r²SCAN predicts that a (20-1)-oriented surface of SrTi2O5 (#5) (terminated by half a plane of Sr, with O beneath) has a mean E_surf of 1.01 J/m2 and a mean direction-averaged surface stress (tensile positive) of 1.8 N/m.
r²SCAN predicts that a (001)-oriented surface of TiTa5C3 (#12) (terminated by half a plane of C, with Ta, Ta2C and Ta beneath and, on the other side, terminated by half a plane of C, with Ti beneath) has a mean E_surf of 2.94 J/m2 and a mean direction-averaged surface stress (tensile positive) of 1.8 N/m.
r²SCAN gives a (101)-oriented surface of DyZn2 (#74) (Dy-terminated, with Dy beneath and, on the other side, terminated by 2 Zn, with 2 Zn beneath) a mean E_surf of 1.48 J/m2 and a mean direction-averaged surface stress (tensile positive) of 0.2 N/m.
r²SCAN gives a (211)-oriented surface of LaCu7O12 (#204) (O-terminated, with LaCu (out of LaCu3), O, O and O beneath and, on the other side, O-terminated, with 2 Cu (out of LaCu3) and O beneath) a mean E_surf of 1.39 J/m2 and a mean direction-averaged surface stress (tensile positive) of 0.8 N/m.
r²SCAN gives a (111)-oriented surface of L21 Ni2NbSn (Sn-terminated, with Ni beneath and, on the other side, Ni-terminated, with Nb beneath) a mean E_surf of 1.68 J/m2 and a mean direction-averaged surface stress (tensile positive) of 2.5 N/m.
r²SCAN gives the (001) surface of CeCd (P4/mmm) (ending in Cd over Ce and, on the other side, ending in Ce over Cd) a mean E_surf of 0.96 J/m2 and a mean direction-averaged surface stress (tensile positive) of 0.8 N/m.
r²SCAN predicts that a (001)-oriented surface of Sc3AlO (#63) (ScAl-terminated, with Sc beneath and, on the other side, Sc-terminated, with O beneath) has a mean E_surf of 1.45 J/m2 and a mean direction-averaged surface stress (tensile positive) of 2.3 N/m.
r²SCAN predicts that a (11-21)-oriented surface of Ca6Sn2Ge (#189) (CaGe-terminated, with Ca beneath and, on the other side, terminated by 2 Sn, with 2 Ca beneath) has a mean E_surf of 0.72 J/m2 and a mean direction-averaged surface stress (tensile positive) of 0.3 N/m.
r²SCAN gives the (010) surface of Rh5Ga2As (Pbam) (ending in Rh over Ga and, on the other side, ending in RhAs over Rh) a mean E_surf of 1.90 J/m2 and a mean direction-averaged surface stress (tensile positive) of 3.1 N/m.
r²SCAN+rVV10 gives a (011)-oriented surface of Y3SbTe2 (#71) (Y-terminated, with Sb beneath and, on the other side, Te-terminated, with Y and Te beneath) a mean E_surf of 0.95 J/m2 and a mean direction-averaged surface stress (tensile positive) of 1.0 N/m.
r²SCAN predicts that a (0001)-oriented surface of D024 TiPd3 (TiPd3-terminated, with TiPd3 beneath) has a mean E_surf of 1.72 J/m2 and a mean direction-averaged surface stress (tensile positive) of 1.7 N/m.
r²SCAN predicts that a (111)-oriented surface of YScAl4 (#216) (Sc-terminated, with Al beneath and, on the other side, terminated by 3 Al, with Y beneath) has a mean E_surf of 1.38 J/m2 and a mean direction-averaged surface stress (tensile positive) of 1.0 N/m.